Computed values

A Zn atom (neighbours O at 1.90, 1.93 and 2.13 Å; nearest metal Ga at 2.75 Å; 1.7 Å from the defect) at an O vacancy (charge +1; the missing O was bonded to 1 In and 2 Zn; nearest metals Zn at 1.7 Å, In at 2.2 Å, Zn at 2.3 Å, Zn at 3.7 Å and In at 4.0 Å) in InGaZnO₄ (amorphous, low density, 5.24 g/cm³) was studied in HSE06 on r2SCAN geometries (remark: a learned potential made the glass; this form is never the stable one in HSE06), where its atomic s spin population ρs in the PAW sphere equals 0.036 electrons, its p-projected spin density integrated over the atomic PAW sphere equals 0.041 electrons and its net spin of d character in the atom's projector augmented-wave sphere equals 0.006 electrons.